Computed values

[DFT-PBEsol] ordered In₀.₄Al₀.₆P (R3m, no. 160) (remark: without LO-TO splitting): highest Γ-point phonon frequency = 450 cm-1
[DFT-PBEsol] Zr₄WZn₃ (P4/mmm, no. 123) (remark: without LO-TO splitting): highest Γ-point phonon frequency = 212 cm-1
[SevenNet-0 (machine-learned potential)] TiNi₈ (I4/mmm, no. 139) (remark: without LO-TO splitting): highest Γ-point phonon frequency = 268 cm-1
[DFT-PBEsol] Fe₃CoNi₆ (P2₁/m, no. 11) (remark: without LO-TO splitting): highest Γ-point phonon frequency = 302 cm-1
[DFT-PBEsol] TiCu2 (P63/mmc) (remark: without LO-TO splitting): highest Γ-point phonon frequency = 348 cm-1
[DFT-PBEsol] Fr₂HgF₂Cl₂ (I4/mmm, no. 139) (remark: without LO-TO splitting): highest Γ-point phonon frequency = 257 cm-1
[SevenNet-l3i5 (machine-learned potential)] HfRuFeGa (F-43m) (remark: without LO-TO splitting): highest Γ-point phonon frequency = 164 cm-1
[DFT-PBEsol] Tl₅BiTe₄ (C2/m, no. 12) (remark: without LO-TO splitting): highest Γ-point phonon frequency = 109 cm-1